Calculated properties

With RPBE//r2SCAN+rVV10, we obtain for the reaction BuSH → SH* + C4H9* (BuSH = butanethiol) on Co(0001), with a full layer of H in fcc hollows (0.84 nm² cell) (remark: not checked against measurements) a ΔE_r for forming the adsorbed products from the non-interacting reactants of 2.40 eV.
Calculations on interstitial Co in wurtzite GaN (space group P63mc) (charge +2, spin 3/2, about C3v symmetry, nucleus: Co with 3 N at 2.04 Å and 6 Ga at 2.32 to 2.58 Å, part of the defect and with the most spin) with PBEsol on HSE06 geometries yield a site spin magnetisation (Voronoi-cell integration) of 2.202 electrons.
With PBE0-D3(BJ) on r2SCAN+rVV10 geometries, we obtain for the reaction Si-O + NH3 → Si-NH2 + H-O of one molecule with one Si-O bond in H-free amorphous silicon oxycarbide with 9 at.% C (Si42C10O64 model) (at one 1.61 Å bond picked as typical, with the attacked Si bonded to 4 O, and the leaving O to 2 Si at an angle of 129° to the bond) (remark: not checked against measurements; the glass is a bond-switching model) a reactant complex energy with respect to the isolated molecule and the empty glass of -0.43 eV.
With ωB97M-V//r2SCAN+rVV10, we obtain for the reaction Zn(NMe2)* + F* + HNMe2(g) → Zn(NMe2)2* + HF(g) at a top Zn atom (originally bonded to 5 F) on (110)-oriented ZnF2 surface (1.65 nm² cell) (remark: not checked against measurements; a state may be metastable) a ΔE of ligand uptake of 1.01 eV.
With scalar-relativistic r2SCAN, we obtain for an isolated pair of neutral P and K atoms (lowest electronic state found) a HOMO energy at 1 Å of -3.64 eV, a HOMO energy at 1.1 Å of -3.79 eV, a HOMO energy at 1.2 Å of -3.95 eV, a HOMO energy at 1.3 Å of -4.06 eV, a HOMO energy at 1.4 Å of -4.12 eV and a HOMO energy at 1.5 Å of -4.13 eV.
Calculations on N on O's site near the interface of amorphous Al2O3 on bixbyite In2O3(001) (7.2 Å into the bixbyite In2O3 from interface 1) with TASK (remark: one site in one model; the same calculation in HSE06 missed its lab check) yield a +2/0 transition level above the VBM of bixbyite In2O3 of 0.68 eV and a 0/-1 transition level above the VBM of bixbyite In2O3 of 1.34 eV.
Calculations on the reaction O-H* + Mo(NtBu)2(NMe2)2 → O-Mo(NtBu)2(NMe2)* + HNMe2 (Mo(NtBu)2(NMe2)2 = bis(tert-butylimido)bis(dimethylamido)molybdenum) at a full inhibitor layer of ethanol (bound by EtOH + OH* → C2H5O* + H2O; 5.4 per nm²), less one molecule per cell, on a-Al2O3 with an OH site density of 7.2 sites/nm² (1.11 nm² cell) with rev-vdW-DF2//r2SCAN+rVV10 (remark: not checked against measurements; one patch of a glass that a learned potential made; the slab has a lower form; the top may be a constrained point on the way into the layer) yield an energy of the transition state with respect to the separated reactants of 1.38 eV and a shift of the transition-state energy by the inhibitor, inhibited less uninhibited surface, each at its best site of 2.27 eV.
With HSE06-D3(BJ)//r2SCAN+rVV10, we obtain for the reaction SiHCl(g) → SiHCl* (addition to dangling bonds; the Si atom bridges the two sites) at an atom of a step's edge and the lower terrace's nearest (bare Si and bare C) on 4H-SiC(000-1) with bilayer-height steps and H termination away from the reaction site (2.62 nm² cell) (remark: not checked against measurements) a reaction energy relative to the separated reactants of -5.35 eV.
With optB86b-vdW, we obtain for monolayer PtSe2 on a polar monolayer of α-In2Se3-type Ga2Se3 (1×1 on 1×1 cells, the polar layer strained to fit, the polar layer's dipole towards PtSe2, which lies on its fourfold side) (remark: not checked against measurements) a PtSe2 CBM referenced to the vacuum level on the polar-layer side of -5.372 eV.
Calculations on the gas-phase ion-pair formation e⁻ + LaCl2(SMe) → LaCl(SMe)⁺ + Cl⁻ + e⁻ with CCSD(T)//ωB97X-D3(BJ) (remark: not checked against measurements) yield a thermochemical threshold E_th(0 K) of 7.34 eV.
With transition-state theory on optB88-vdW//r2SCAN+rVV10, we obtain for the reaction O-H* + MoCl5 → O-MoCl4* + HCl at a full inhibitor layer of bis(dimethylamino)dimethylsilane (bound by SiMe2(NMe2)2 + H* → SiC4H12N* + C2H7N; 0.7 per nm²) on methylated amorphous SiO2 with 2.8 Si-CH3/nm² and 1.4 OH/nm² (model of SiOCH) (1.45 nm² cell, gas at 10 Pa) (remark: not checked against measurements; one patch of a glass that a learned potential made; the slab may have a lower form; with estimated vibrations) an E_a for desorption of the gaseous product (Arrhenius, 400 °C) of 0.22 eV and a log10 k in s⁻¹ for the product desorption step at 400 °C of 12.2.
With r2SCAN on r2SCAN+rVV10 geometries, we obtain for a free-standing (111) film of 5 cation layers cut from polar orthorhombic (Pca21) Hf0.5Zr0.5O2 (polar axis c, Hf and Zr in alternate planes, bare) (remark: not checked against measurements) an energy of the parent bulk crystal relative to the bulk monoclinic (P21/c) phase of 54.6 meV per cation and a vacuum level of the positively polarized surface relative to the negatively polarized surface of -1.91 eV.
With DD-RSH-CAM, we obtain for Pd in an interstitial position (Pd_i) in polar orthorhombic hafnium oxide (space group Pca2_1) (remark: a lower state may be missing; this method missed its lab check on levels) a ZPL energy for hole capture by the 0 charge state of 3.79 eV, a lattice reorganization energy λ (h⁺ capture, initial q = 0) of 1.84 eV, a ⟨ħω⟩ (h⁺ capture, initial q = 0) of 41 meV, a lower-bound estimate of the Huang–Rhys parameter S for hole trapping in charge state 0 of 44.7, a classical hole capture barrier from the configuration coordinate diagram (initial charge 0) of 0.51 eV and a photoluminescence peak energy for radiative recombination of a valence-band hole with the defect in charge state 0 of 1.94 eV.
With BEEF-vdW + harmonic transition-state theory on rescaled rev-vdW-DF2 geometries and vibrations, we obtain for outward migration of nitrogen at Rh(111) (the most weakly bound atom of an adsorbed layer of 10.6 N atoms/nm² (6 per cell), with the others left on the surface, from its most stable site 2.15 to 4.3 Å deep to that up to 2.15 Å deep) (remark: not checked against measurements) a log₁₀ rate constant (s⁻¹) at 200 °C of 2.5, a log₁₀ rate constant (s⁻¹) at 300 °C of 4.3 and a log₁₀ rate constant (s⁻¹) at 400 °C of 5.6.
Calculations on ZrO2, tetragonal, S.G. P42/nmc (clamped to the polar phase's (001) plane at -2% biaxial strain, in its own lowest orientation) with LDA (remark: the same calculation in r2SCAN+rVV10 missed its lab check) yield a ΔE relative to the polar Pca2_1 film of -4.6 meV per formula unit.
With HSE06 on r2SCAN geometries, we obtain for an O atom (neighbours Zn at 1.89 Å (which has 3 O), Zn at 1.99 Å (3 O), Zn at 1.99 Å (4 O), Zn at 2.05 Å (4 O); 2.97 Å from the defect) at an O vacancy (charge +1; the missing O was bonded to 5 Zn; nearest metals Zn at 2.2 Å, Zn at 2.2 Å, Zn at 2.3 Å, Zn at 2.4 Å and Zn at 2.7 Å) in amorphous GaZnO_x (Ga/Zn = 1/5) (remark: not checked against measurements; a learned potential made the glass; it may ionize in a larger cell; this form is never the stable one in HSE06) an A_iso(¹⁷O) of -83.0 MHz, an oxygen-17 principal hyperfine parameter A of smallest magnitude of -73.0 MHz, a principal ¹⁷O hyperfine coupling constant of intermediate magnitude of -74.0 MHz and a ¹⁷O hyperfine tensor eigenvalue of greatest magnitude of -102 MHz.
Calculations on interstitial H near the SiO2/Si0.75Ge0.25(001) interface, with the Si0.75Ge0.25 strained to Si (1.9 Å into the amorphous SiO2 from interface 2, bonded to 1 O at charge +1, bonded to 1 Si at charge -1, Fermi level at the VBM of Si0.75Ge0.25, against H2 molecules) with r²SCAN (remark: one site in one model; a lower state of another sort isn't counted; its depth differs with its charge; not checked against measurements) yield a formation energy of the -1 charge state of 1.65 eV.
Calculations on the reaction BH3(g) → BH2* + H* (dissociative adsorption) at the two atoms of one dimer (bare Si and bare Si) on clean Si(001)-2×1 with one As atom just underneath the site (2.36 nm² cell) with r2SCAN+rVV10 yield a ZPE correction to the activation barrier, relative to the adsorbed state of -0.05 eV, a ΔZPE of the transition state relative to the separated reactants of 0.06 eV, a ΔE_ZPE of adsorption, prior to reaction of 0.11 eV and a ΔZPE of reaction (separated reactants → product) of 0.07 eV.
Calculations on a free-standing 1.56 nm diameter [0001] nanowire of molybdenum phosphide (MoP) (space group P-6m2) (42 atoms per repeat, as Mo21P21) with PBEsol on rescaled r2SCAN geometries (remark: this method missed its lab check on elements' work functions) yield a WF of 4.65 eV.
With transition-state theory with Eckart tunneling on PBE0-D3(BJ)//ωB97X-D3(BJ), we obtain for the gas-phase protolysis Rh(CH2CHCH2)3 + (CH3)2NNH2 → Rh(CH3N(CH3)NH)(CH2CHCH2)2 + CH3CHCH2 (remark: the same calculation in ωB97M-V missed its lab check on rates) a log10 of the high-pressure-limit rate constant (cm³ molecule⁻¹ s⁻¹) at 100 °C of -24.7, a log10 of the high-pressure-limit rate constant (cm³ molecule⁻¹ s⁻¹) at 200 °C of -23.1, a log10 of the high-pressure-limit rate constant (cm³ molecule⁻¹ s⁻¹) at 300 °C of -21.9 and a log10 of the high-pressure-limit rate constant (cm³ molecule⁻¹ s⁻¹) at 400 °C of -21.1.
With r2SCAN+rVV10, we obtain for the reaction Ta-O + H2O → Ta-OH + H-O of one molecule with one Ta-O bond in Ta2O5 with an amorphous structure (at one 1.85 Å bond picked for a low transition state, with the attacked Ta bonded to 5 O, and the leaving O to 2 Ta at an angle of 134° to the bond) (remark: a learned potential made the glass; other bonds change too) a ΔE_ZPE (free gas + empty glass → pre-reactive complex) of 0.11 eV.
With transition-state theory on rev-vdW-DF2//r2SCAN+rVV10 (no better than guessing on published processes), we obtain for the initial uptake of GeCl4 with no inhibitor on bare Si(100), with buckled dimers (p(2×2)) versus amorphous Si2N2O with 1.7 NH2, 3.4 OH and 3.4 NH per nm² (precursor at 10 Pa) (remark: this method missed its lab check on sticking probabilities; first steps on ideal surfaces, not a film's selectivity; one patch of a glass that a learned potential made; the slab has a lower form; this approach missed its lab check on selectivity; uptake on bare Si may be too low) a log10 uptake rate ratio (bare Si to Si2N2O) at 400 °C of 4.4, a log10 uptake rate ratio (bare Si to Si2N2O) at 500 °C of 4.1 and a log10 uptake rate ratio (bare Si to Si2N2O) at 600 °C of 3.8.
Calculations on the gas-phase silylation Ru(C2H5)Cp(CO)2 + SiH4 → Ru(SiH3)Cp(CO)2 + C2H6 with r2SCAN-D4//ωB97X-D3(BJ) (remark: not checked against measurements; part of the path wasn't followed, so the barrier may be higher) yield an enthalpy of the singlet transition state relative to the separated reactants at 298 K of 133.1 kJ mol⁻¹.
Calculations on the reaction Mg(acac)* + Cl* → Mg vacancy + MgCl(acac)(g) at a top Mg atom (originally bonded to 5 Cl) on (10-14)-oriented MgCl2 surface (1.56 nm² cell) with rev-vdW-DF2//r2SCAN+rVV10 (remark: not checked against measurements) yield an E_des of the etch product of 2.53 eV.
Calculations on the As–vacancy pair (VC–AsC) in cubic diamond (carbon) (in its lowest form at each charge) with r²SCAN yield a transition level ε(+/0) measured from the VBM of 0.20 eV, a dε(+1/0)/dP, referenced to the VBM of -2 meV/GPa and a pressure dependence of the (+1/0) level depth below E_C, d(E_C − E_T)/dP of 7 meV/GPa.
Calculations on OH on the Si-terminated (111) surface of NiSi2 with rev-vdW-DF2 yield a net Bader charge of the adsorbate of -0.80 e, a change in work function due to adsorption of one adsorbate per 1.15 nm² of -0.05 eV and a highest harmonic vibrational frequency of the adsorbate of 3674 cm⁻¹.
With r2SCAN+rVV10, we obtain for the 180° domain wall on (100) in tetragonal BaTiO3 (at -1% biaxial strain across the polar axis) (remark: this method missed its lab check) a DW width 2ξ from tanh fit of 2.2 Å.
With r2SCAN+rVV10, we obtain for the reaction MoCl5 → MoCl4* + Cl* at a full inhibitor layer of acetic acid (bound by AcOH + OH* → C2H3O2* + H2O; 4.1 per nm²), less one molecule per cell, on amorphous TiO2 with 4.1 OH per nm² (1.46 nm² cell) (remark: not checked against measurements; one patch of a glass that a learned potential made) an energy of the transition state with respect to the separated reactants of -0.36 eV, an energy barrier with respect to the adsorbed state of 0.87 eV, a shift of the transition-state energy by the inhibitor, inhibited less uninhibited surface, each at its best site of 1.05 eV and a ΔE_r for forming the adsorbed products from the non-interacting reactants of -0.73 eV.
Calculations on the CH3CH2C(O)CHCHCCHCH* + O* → CH3CH2C(O)CCHCCHCH* + OH* step on the (110) surface of Mo with RPBE//rev-vdW-DF2 (remark: not checked against measurements) yield a reaction energy relative to isolated adsorbed species, without coadsorbate interactions of 0.59 eV.
Calculations on the vapor-phase conversion of MoO2Cl2 and SiH2Cl2 into MoH(O)2Cl and SiHCl3 by exchange of ligands with CCSD(T)//ωB97X-D3(BJ) (remark: not checked against measurements) yield a Δ_rH(298 K) of 36.4 kJ mol⁻¹.
Calculations on a single Al adatom on Al(111) with Co in a quarter of its top layer with RPBE (remark: the same calculation in r2SCAN+rVV10 missed its lab check on metal adatoms; the adatom is partly embedded, or the surface buckles under it; the clean slab's structure differs between functionals; the added element's arrangement is assumed) yield a ΔE_ads from the free atom (negative = exothermic) of -3.832 eV.
Calculations on V_O + 2 H near the a-Al2O3/a-SiO2 interface (2.1 Å into the amorphous Al2O3 from interface 1) with r²SCAN (remark: one site in one model; the same calculation in HSE06 missed its lab check) yield a defect level (+2/0) above E_V of a-Al2O3 of 2.27 eV.